{"formula": "Ti12AlSi5C6", "sg": "P-62m", "xc": "OFR2", "remark": "doubtful: it includes the strain energy of another functional's geometry", "formation energy from the elements [eV atom⁻¹]": -0.87}
{"formula": "Sr₃Mg₄Y", "sg": "P4/mmm, no. 123", "xc": "SevenNet-l3i5 (machine-learned potential)", "formation energy from the elements [eV atom⁻¹]": -0.04}
{"formula": "Cd₃Zn₃Se₅Te", "sg": "P3m1, no. 156", "xc": "HSE06 hybrid DFT", "formation energy from the elements [eV atom⁻¹]": -0.75}
{"formula": "MnGa₄", "sg": "Im3̄m, no. 229", "xc": "DFT (PBEsol)", "formation energy from the elements [eV atom⁻¹]": -0.21}
{"formula": "ordered CaAl₁.₅Ga₂.₅", "sg": "P2, no. 3", "xc": "r2SCAN meta-GGA", "formation energy from the elements [eV atom⁻¹]": -0.35}
{"formula": "TaPtSi", "sg": "Pnma", "xc": "RPA@r²SCAN", "formation energy from the elements [eV atom⁻¹]": -0.71}
{"formula": "SrY₂S₃", "sg": "P3̄m1, no. 164", "case": "initial structure: P3̄m1, variant 2", "xc": "HSE06 hybrid DFT", "remark": "doubtful: it includes the strain energy of another functional's geometry", "formation energy from the elements [eV atom⁻¹]": -2.21}
{"formula": "LaAgSeTe", "sg": "R-3m", "xc": "BLYP", "remark": "doubtful: it includes the strain energy of another functional's geometry", "formation energy from the elements [eV atom⁻¹]": -1.17}
{"formula": "ordered InSb₀.₂As₀.₈", "sg": "I4/mmm, no. 139", "xc": "r2SCAN meta-GGA", "formation energy from the elements [eV atom⁻¹]": -0.11}
{"formula": "Mg₆MnAs₂", "sg": "P6̄2m, no. 189", "xc": "r2SCAN meta-GGA", "formation energy from the elements [eV atom⁻¹]": -0.25}
{"formula": "SrNiO3", "sg": "P63mc", "xc": "AM05", "formation energy from the elements [eV atom⁻¹]": -1.86}
{"formula": "lutetium fluoride", "sg": "P6₃/mmc, no. 194", "xc": "r2SCAN meta-GGA", "formation energy from the elements [eV atom⁻¹]": -4.33, "measured": "LuF3 (Pnma): formation enthalpy = -1680 kJ/mol"}
{"formula": "Pt₃Co₃Ni₄", "sg": "P3m1, no. 156", "xc": "MACE-MPA-0 (machine-learned potential)", "formation energy from the elements [eV atom⁻¹]": 0.03}
{"formula": "MnRu3Al2", "sg": "P4/mmm", "xc": "OFR2", "remark": "not the ground state; doubtful: it includes the strain energy of another functional's geometry", "formation energy from the elements [eV atom⁻¹]": -0.47}
{"formula": "Ba2SiTeSe3", "sg": "P21/m", "xc": "HSE06 hybrid DFT", "formation energy from the elements [eV atom⁻¹]": -1.56}
{"formula": "Bi7SbTe12", "sg": "Pm", "xc": "r²SCAN+rVV10", "remark": "doubtful: it includes the strain energy of another functional's geometry", "formation energy from the elements [eV atom⁻¹]": -0.20}
{"formula": "Mo3Se2S2", "sg": "C2/m", "xc": "DFT (PBEsol)", "formation energy from the elements [eV atom⁻¹]": -0.61}
{"formula": "Mn₄GaSi₃", "sg": "R3, no. 146", "xc": "SevenNet-l3i5 (machine-learned potential)", "formation energy from the elements [eV atom⁻¹]": -0.35}
{"formula": "ScInS₂", "sg": "R3m, no. 160", "xc": "PET-OMAD-S (machine-learned potential)", "formation energy from the elements [eV atom⁻¹]": -1.35}
{"formula": "V5AgC2", "sg": "Immm", "xc": "r2SCAN meta-GGA", "formation energy from the elements [eV atom⁻¹]": -0.28}
{"formula": "Fe₂Co₄Pd", "sg": "R3m, no. 160", "xc": "r2SCAN meta-GGA", "remark": "doubtful: it includes the strain energy of another functional's geometry", "formation energy from the elements [eV atom⁻¹]": 0.07}
{"formula": "TiScBr₆", "sg": "R3̄, no. 148", "xc": "r2SCAN meta-GGA", "formation energy from the elements [eV atom⁻¹]": -1.74}
{"formula": "LuScP₂", "sg": "R3̄m, no. 166", "xc": "DFT (PBEsol)", "formation energy from the elements [eV atom⁻¹]": -1.57}
{"formula": "V3Cr3Ge2", "sg": "Pmm2", "xc": "MACE-MPA-0 (machine-learned potential)", "formation energy from the elements [eV atom⁻¹]": -0.23}
{"formula": "La2OsCuSi4", "sg": "Amm2", "xc": "SevenNet-0 (machine-learned potential)", "formation energy from the elements [eV atom⁻¹]": -0.66}
{"formula": "Mo₃Pd₂", "sg": "I4/mmm, no. 139", "xc": "DFT-LDA", "remark": "doubtful: it includes the strain energy of another functional's geometry", "formation energy from the elements [eV atom⁻¹]": 0.01}
{"formula": "strontium hexafluorogermanate", "sg": "R3̄m, no. 166", "xc": "RPA@r²SCAN", "formation energy from the elements [eV atom⁻¹]": -3.25}
{"formula": "Ni₇GeAs₂", "sg": "I4/mmm, no. 139", "xc": "SCAN", "formation energy from the elements [eV atom⁻¹]": -0.28}
{"formula": "Y₃NiCd₂", "sg": "P3̄m1, no. 164", "xc": "TM", "remark": "doubtful: it includes the strain energy of another functional's geometry", "formation energy from the elements [eV atom⁻¹]": -0.26}
{"formula": "Fe2Pt3Mn2", "sg": "C2/m", "xc": "MACE-MPA-0 (machine-learned potential)", "remark": "not the ground state", "formation energy from the elements [eV atom⁻¹]": -0.22}
{"formula": "RuSn₄", "sg": "P3₁21, no. 152", "xc": "rev-vdW-DF2", "remark": "doubtful: it includes the strain energy of another functional's geometry", "formation energy from the elements [eV atom⁻¹]": -0.14}
{"formula": "C₄I₂F₆Te", "sg": "C2/c, no. 15", "xc": "SG4", "remark": "doubtful: it includes the strain energy of another functional's geometry", "formation energy from the elements [eV atom⁻¹]": -0.68}